First-principles data

Crystal & Space group & System & Functional & Remark & Result \\
\hline
Al6As6GaSb & No. 160 & -1.5% biaxial strain in (0001), no Poisson relaxation & PET-OMat-S+D3(BJ) (machine-learned potential) & - & strain energy 5.677 meV/atom; average in-plane stress (σxx + σyy)/2 (tensile > 0) -2.646 GPa \\
Cu2Sn2Th & No. 129 & (001) plane strained biaxially by +1% & DFT-PBEsol & - & average volume per atom 20.4 Å^3/atom \\
Ge5Si3Sn2 & No. 119 & uniaxially strained by -2.4% along [110] & DFT-PBEsol & - & strain energy 3.681 meV/atom; uniaxial stress (+ tensile, − compressive) -1.944 GPa \\
Ru3Si3Ta2V & No. 38 & - & SevenNet-0 (machine-learned potential) & without LO-TO splitting & highest optical phonon frequency at Γ 435 cm-1 \\